GAM gives Ir$_2$ZnAl (space group No. 221) an energy difference ΔE with respect to the Fm$\bar{3}$m ordered configuration of -3.881 meV per atom. r2SCAN-L predicts that B2PAs (space group R3m) (-1.2% biaxial strain in the (10-10) plane) has an atomic volume of 12.5 A^3/atom.